First-principles data

Sc₂TeO₆ (P4₂/mnm, #136) / PBE / density 4.76 g/cm³ / energy above competing phases 12 meV/atom / cohesive energy 5.69 eV/atom
TlV₂Se₂F (P4/mmm, #123) / r2SCAN / density 6.34 g/cm³ / cohesive energy 4.22 eV/atom
Li₃SbS₃ (R3c, #161) / r2SCAN / density 2.84 g/cm³ / energy above competing phases 16 meV/atom / cohesive energy 3.39 eV/atom
CsLi₂TaS₄ (I4̄2m, #121) / r2SCAN / density 3.58 g/cm³ / cohesive energy 4.33 eV/atom
CuIn₅Se₈ (P4̄2m, #111) / r2SCAN+rVV10 / density 5.48 g/cm³ / energy above competing phases 1 meV/atom / cohesive energy 3.42 eV/atom
Cs₂CeI₄Cl₂ (I4/mmm, #139) / r2SCAN+rVV10 / density 4.35 g/cm³ / energy above competing phases 37 meV/atom / cohesive energy 3.44 eV/atom
La2Mn2FeGe5 (P4mm) / r2SCAN / density 6.75 g/cm³ / energy above competing phases 87 meV/atom / cohesive energy 4.31 eV/atom / states at Fermi level 0.40 per eV per atom
K₂LiBO₃ (C2, #5) / r2SCAN / density 2.47 g/cm³ / energy above competing phases 83 meV/atom / cohesive energy 4.72 eV/atom [experimental value: density = 2.5 g/cm³ (single crystal, calculated from the measured cell, X-ray diffraction)]
LuOBr (Pmmn, #59) / r2SCAN / density 6.41 g/cm³ / energy above competing phases 31 meV/atom / cohesive energy 5.96 eV/atom
BaPtP (P6̄m2, #187) / r2SCAN / density 8.30 g/cm³ / energy above competing phases 73 meV/atom / cohesive energy 4.89 eV/atom / states at Fermi level 0.45 per eV per atom
Ba₄Al₅Ge₃ (P6̄m2, #187) / r2SCAN / density 4.26 g/cm³ / energy above competing phases 10 meV/atom / cohesive energy 3.65 eV/atom / states at Fermi level 0.50 per eV per atom
Fe2O(AsO4) (C2/m) / r2SCAN / density 4.30 g/cm³ / energy above competing phases 68 meV/atom / cohesive energy 4.77 eV/atom
Mn4Co3GaC (P4/nmm) / r2SCAN / density 7.49 g/cm³ / cohesive energy 4.30 eV/atom / states at Fermi level 0.478 per eV per atom
MgAgP (Fddd, #70) / r2SCAN+rVV10 / density 4.41 g/cm³ / cohesive energy 3.22 eV/atom
LiNb₂Te₄ (P3̄m1, #164) / r2SCAN+D4 / density 6.76 g/cm³ / states at Fermi level 0.555 per eV per atom
Lu2N2(CN2)3 (P6/mmm) / r2SCAN+D3 / density 4.51 g/cm³ / energy above competing phases 10 meV/atom